According to GGA-PBEsol, NaSi₂BO₆ (#78) has a net spin moment of 0.0 μB per atom.